Calculated properties

formula, symmetry, case, theory, remark, formation energy E_f [eV]
AlGaN₂, "Cm, No. 8", "neutral point defect Ga_Al (site 1 of 3), 24-atom supercell, referenced to the pure elements", TPSS, doubtful: it includes the strain energy of another functional's geometry, 2.0
Al₅Mo, "P6₃22, No. 182", "neutral point defect V_Al (site 3 of 3), Al-rich case, periodic cell with 36 atoms", r²SCAN, -, 2.2